compound	symmetry	system	functional	average Fermi velocity [×10⁵ m/s]
cubic Pt3In7	No. 229	r2SCAN structure	HSE06	10.6